Computed values

(001)-oriented tetragonal Ta11Ru6Hg2 surface in I4/mmm
functional: r2SCAN
remark: on (001), next to Ru
r2SCAN O2* dissociation barrier: 0.35 eV
r2SCAN dissociative adsorption energy of O2 (adjacent fragments): -1.99 eV